Simulation summary

| Formula | Space group | Theory | Bulk modulus B [GPa] |
|---|---|---|---|
| W$_{3}$TeO$_{12}$ | P1 | r2SCAN+rVV10 | 70 |
| CaGdMg2 | P4/mmm | r2SCAN+rVV10 | 33 |